monoclinic VSn3SSe7 [Cm] | HSE03 | max. atomic spin moment ms 1.472 μ_B
CdIn15Se16 [P3m1] | optB86b-vdW (remark: doubtful: the moment doesn't fit the electron count, so bands are partly filled on this k-mesh) | max. atomic spin moment ms 0.030 μ_B
tetragonal Ba3IrO7 (barium iridium oxide) [P4/mbm], (100) face, 7.8 Å film | r2SCAN (remark: doubtful) | max. atomic spin moment ms 0.442 μ_B
orthorhombic DySI [Pmmn], two-dimensional structure, 1 layer | LDA+U (remark: not the ground state) | max. atomic spin moment ms 4.934 μ_B